Computed values

CoAg in P-6m2, (11-20) surface, 6.7 Å film by GGA-PBE (remark: doubtful: it includes the strain energy of another functional's geometry) → surface formation energy 1.2 J m-2
HgPb$_2$Sn in Cm, (0 1 0) surface plane, 3.4 Å film by GGA-PBE (remark: doubtful: it includes the strain energy of another functional's geometry) → surface formation energy 0.3 J m-2
B2NP in P3m1, (11-20) surface, 7.2 Å film by GGA-PBE → surface formation energy -0.1 J m-2
rosiaite-type PbSb$_2$O$_6$, (11$\bar{2}$0) surface plane, 5.4 Å film by GGA-PBE → surface formation energy 0.7 J m-2